Simulation summary

r2SCAN gives PdAgGa2 (P42/mnm) a crystallographic density Dx of 8.25 g/cm3, a ΔE vs. competing phases of 149 meV/atom, an E_coh of 3.36 eV/atom and a DOS(EF) of 0.38 per eV per atom.
derived from diffusion Monte Carlo on cohesion (with LDA's fixed nodes) and from the RPA on formation and cohesion (on r2SCAN's orbitals) predicts that PO2F (P21) has a cohesive-energy deficit in the random-phase approximation (RPA) of 0.34 eV/atom.